* bare monoclinic HfO2(-111), surface Hf atom (bonded to 6 O and H; 0.8 Å below the adsorbate-free surface's top heavy atom; one of 2 alike) beside reacted trisilylamine (split into SiH3 (on O) and H6NSi2 (on Hf)), coverage 0.76 per nm²: HSE06 ΔSCF on r²SCAN+rVV10 geometries (remark: its lab check passed, but had no case like this; its calibration, in a metal, may not carry over; other products may be lower; less sure for a transition metal in a compound) core-level Hf 4f7/2 binding energy (from the vacuum level of the adsorbate-free surface, calibrated to one measured line) 21.40 eV